Calculations on the reaction F* + aniline → NHPh* + HF on a-SiO₂ with 4.1 F/nm² (1.45 nm² surface unit cell, gas-phase pressure of 10 Pa) with transition-state theory on r2SCAN+rVV10 (remark: this method missed its lab check on sticking probabilities; one patch of a glass that a learned potential made; the slab has a lower form) yield a log10(r_net / s⁻¹) per site at 150 °C, competing reactions neglected of -9.4, a log10(r_net / s⁻¹) per site at 250 °C, competing reactions neglected of -7.9, a log10(r_net / s⁻¹) per site at 350 °C, competing reactions neglected of -6.8 and a log10(r_net / s⁻¹) per site at 450 °C, competing reactions neglected of -5.9.

With transition-state theory on optB88-vdW//r2SCAN+rVV10, we obtain for the reaction [C4H10O3P]H* + HfCl4 → [C4H10O3P]HfCl3* + HCl at a full inhibitor layer of butylphosphonic acid (bound by BuPO3H2 → PC4H10O3* + ½ H2; 5.4 per nm²) on bare W(110) (1.48 nm² cell, gas at 10 Pa) (remark: not checked against measurements; from a constrained structure, not a true saddle; the final products' energy is unknown; with estimated vibrations) a log10(r_net / s⁻¹) per site at 150 °C, competing reactions neglected of -33.4, a log10(r_net / s⁻¹) per site at 250 °C, competing reactions neglected of -27.2 and a log10(r_net / s⁻¹) per site at 350 °C, competing reactions neglected of -22.9.

Calculations on the reaction N-H* + Ru(EtCp)(NC4H4) → N-Ru(NC4H4)* + EtCpH (Ru(EtCp)(NC4H4) = (ethylcyclopentadienyl)(pyrrolyl)ruthenium) on NH₂/NH-terminated amorphous Si₃N₄ (4.3 NH₂/nm², 4.3 NH/nm²) (1.16 nm² surface unit cell, gas-phase pressure of 10 Pa) with transition-state theory on rev-vdW-DF2//r2SCAN+rVV10 (remark: this method missed its lab check on sticking probabilities; a structure isn't fully relaxed; its edge-sharing tetrahedra may be unusually reactive; one patch of a glass that a learned potential made; the product can fall back, so it assumes a further step that takes 1 s; the slab has a lower form; with estimated vibrations) yield a log10(r_net / s⁻¹) per site at 150 °C, competing reactions neglected of -24.4, a log10(r_net / s⁻¹) per site at 250 °C, competing reactions neglected of -22.6, a log10(r_net / s⁻¹) per site at 350 °C, competing reactions neglected of -20.5 and a log10(r_net / s⁻¹) per site at 450 °C, competing reactions neglected of -17.4.

Calculations on the reaction RuO4 → RuO3* + O* at a full inhibitor layer of trichloro(propyl)silane (bound by Si(nPr)Cl3 → SiC3H7Cl* + 2 Cl*; 1.3 per nm²) on bare Ru(0001) (1.57 nm² cell, gas at 10 Pa) with transition-state theory on optB88-vdW//r2SCAN+rVV10 (remark: not checked against measurements; from a constrained structure, not a true saddle; its electronic state is in doubt; other bonds change too; with estimated vibrations) yield a log10(r_net / s⁻¹) per site at 150 °C, competing reactions neglected of 4.3, a log10(r_net / s⁻¹) per site at 250 °C, competing reactions neglected of 4.3 and a log10(r_net / s⁻¹) per site at 350 °C, competing reactions neglected of 4.2.

Calculations on the reaction O-H* + MoCl5 → O-MoCl4* + HCl at a full inhibitor layer of trichloro(propyl)silane (bound by Si(nPr)Cl3 + H* → SiC3H7Cl2* + HCl; 2.7 per nm²) on non-crystalline Al₂O₃ with 7.2 surface OH groups per square nanometer (1.11 nm² surface unit cell, gas-phase pressure of 10 Pa) with transition-state theory on rev-vdW-DF2//r2SCAN+rVV10 (remark: not checked against measurements; one patch of a glass that a learned potential made; the slab has a lower form; with estimated vibrations) yield a log10(r_net / s⁻¹) per site at 250 °C, competing reactions neglected of -7.5, a log10(r_net / s⁻¹) per site at 400 °C, competing reactions neglected of -6.1 and a log10(r_net / s⁻¹) per site at 550 °C, competing reactions neglected of -5.1.

Calculations on the reaction O-[C4H12NSi]* + Hf(NMe2)4 → O-Hf(NMe2)3* + [C4H12NSi]NMe2 (Hf(NMe2)4 = tetrakis(dimethylamido)hafnium) at a full inhibitor layer of bis(dimethylamino)dimethylsilane (bound by SiMe2(NMe2)2 + H* → SiC4H12N* + C2H7N; 1.7 per nm²) on non-crystalline HfO₂ with 6.7 surface OH groups per square nanometer (1.19 nm² surface unit cell, gas-phase pressure of 10 Pa) with transition-state theory on rev-vdW-DF2//r2SCAN+rVV10 (remark: not checked against measurements; a higher saddle may lie on the way; an unconfirmed saddle; one patch of a glass that a learned potential made; other bonds change too; with estimated vibrations) yield a log10(r_net / s⁻¹) per site at 150 °C, competing reactions neglected of -22.7, a log10(r_net / s⁻¹) per site at 250 °C, competing reactions neglected of -19.9 and a log10(r_net / s⁻¹) per site at 350 °C, competing reactions neglected of -17.9.